CoPt2NiGe4 (space group Pm) by PET-OMat-S (machine-learned potential) => ΔH_f -0.37 eV per atom
Li2CdSiTe4 (space group I-4) by PBEsol+D3(BJ) => atomic volume 28.7 Å³/atom
Cd4S2SeTe (space group Pmm2) by PBE => theoretical E_gap 0.00 eV
NbHf3O8 (space group P2/m), +1% uniaxial strain along [010] by r2SCAN => total energy per atom referenced to zero strain 1.310 meV/atom, σ (uniaxial, tension positive) 3.491 GPa
hexagonal nickel antimonide by PBE => density of states within about 0.2 eV of the Fermi energy 0.573 states/eV per atom, average electron speed at the Fermi level 6.121 10⁵ m/s
PtPdGa2 (space group P4/mmm) by PET-OMat-S (machine-learned potential) => shear modulus (VRH average) 22.00 GPa, Young's modulus E in the Hill approximation 62.74 GPa, elastic constant C11 153.0 GPa, elastic constant C12 135.9 GPa, elastic constant C13 133.3 GPa, elastic constant C33 159.4 GPa
Y2CdSe4 (space group Fd-3m), under 2 GPa by LDA => average electron effective mass 0.13 m0
NaCrSe2 (space group R-3m), -0.75% [1-100] uniaxial strain by PBEsol => c-axis length 20.26 Å, density 4.813 g/cm^3, average nearest-neighbour interatomic distance 2.629 Å, d_min(Cr–first shell) 2.522 Å, maximum first-shell bond length around chromium 2.529 Å, average lateral strain 0.216 %; vs experimental value: unstrained NaCrSe2 (NaHF2 type, R-3m): a = 3.71, c = 20.29 Å (hexagonal axes)